{"compound": "amorphous Ge11Si10Te79", "method": "hybrid DFT (HSE06)", "remark": "a learned potential made the glass", "calculated bandgap without tail states [eV]": 1.380}
{"compound": "amorphous Si68N12H20 (at.%, 2.154 g/cm3)", "method": "r2SCAN+rVV10", "remark": "a learned potential made the glass; this method failed its lab check; its conductivities tend to be low", "harmonic Allen-Feldman heat conductivity at 300 K [W/m·K]": 0.609, "300 K thermal diffusivity [mm²/s]": 0.358}
{"compound": "amorphous Si60N40 at 2.467 g/cm³", "method": "r2SCAN+rVV10", "remark": "a learned potential made the glass; this method failed its lab check; its conductivities tend to be low", "κAF at 100 K [W/m·K]": 0.425, "κAF at 150 K [W/m·K]": 0.626, "κAF at 200 K [W/m·K]": 0.760, "κAF at 250 K [W/m·K]": 0.850, "κAF at 400 K [W/m·K]": 0.989, "κAF at 500 K [W/m·K]": 1.03}
{"compound": "amorphous Si69Ca31 oxide", "method": "r2SCAN+rVV10", "remark": "a learned potential made the glass", "electronic dielectric constant": 2.42, "static relative permittivity": 6.22}
{"compound": "amorphous Zr54Ni46", "method": "DFT (r2SCAN)", "remark": "a learned potential made the glass", "specific mass [g cm⁻³]": 7.42}
{"compound": "amorphous La18.18Si18.18O63.64 (at.%)", "system": "Cu(Si) defect, arithmetic mean over sites", "method": "hybrid DFT (HSE06)", "remark": "this method missed its lab check; a learned potential made the glass", "Et − EV, vertical transition 0 → -1 [eV]": 3.02, "E_CBM − ε_vert(0→-1) [eV]": 2.88, "Et − EV, vertical transition -1 → -2 [eV]": 3.37, "E_CBM − ε_vert(-1→-2) [eV]": 2.47, "Et − EV, vertical transition -2 → -1 [eV]": 0.60, "E_CBM − ε_vert(-2→-1) [eV]": 5.24}
{"compound": "amorphous Si92O8 (2.261 g/cm3)", "method": "r2SCAN+rVV10", "remark": "a learned potential made the glass", "Young's modulus [GPa]": 111.550, "bond length (mean) [angstrom]": 2.312, "formation energy E_f [eV per atom]": -0.076, "P [GPa]": -1.095}
{"compound": "amorphous (HfO2)0.728(Y2O3)0.156(SiO2)0.116", "method": "r2SCAN+rVV10", "remark": "a learned potential made the glass", "specific mass [g cm⁻³]": 7.73}